Q: What does r2SCAN give for a (001)-oriented NbPd₆Al surface in P4/mmm, tetragonal?
A: The surface energy is 1.75 J/m².

Task: estimate the r²SCAN+rVV10 result for a (102)-oriented ordered Mg₀.₅Hg₀.₅Te surface in I4̄2d, tetragonal.
Answer: surface energy 0.36 J/m²

Q: What does r2SCAN give for a (303̄1)-oriented Co₃GaSn₂ surface in P6/mmm, hexagonal?
A: The surface energy is 1.21 J/m².

Q: What does r2SCAN give for a (010)-oriented CdZn₄TeSe₄ surface in Imm2, orthorhombic?
A: The surface energy is 0.35 J/m².

Task: estimate the r2SCAN result for the (211) surface of AuZnAl in F-43m (remark: perhaps lowered by a distortion).
Answer: surface energy 0.97 J/m²

Task: estimate the r2SCAN result for a (112)-oriented BaMg₄Si₃ surface in P4/mmm, tetragonal.
Answer: surface energy 0.88 J/m²

Q: What does r²SCAN+U give for the (100) surface of double perovskite Ba2MnWO6 in Fm-3m?
A: The surface energy is 1.17 J/m².

Q: What does r2SCAN give for a (100)-oriented K₂MgSiO₄ surface in Pca2₁, orthorhombic?
A: The surface energy is 0.95 J/m².

Task: estimate the PBEsol result for a (012)-oriented Ti₂N surface in Cmcm, orthorhombic.
Answer: surface energy 2.18 J/m²

Task: estimate the r²SCAN+rVV10 result for a (010)-oriented Ag₂HgSnSe₄ surface in Pmn2₁, orthorhombic.
Answer: surface energy 0.25 J/m²

Task: estimate the r2SCAN result for a (001)-oriented Mg₇Pt₂Au₂ surface in I4/mmm, tetragonal.
Answer: surface energy 0.75 J/m²

Q: What does r2SCAN give for a (210)-oriented ZnBeGe₂N₄ surface in Pc, monoclinic?
A: The surface energy is 1.92 J/m².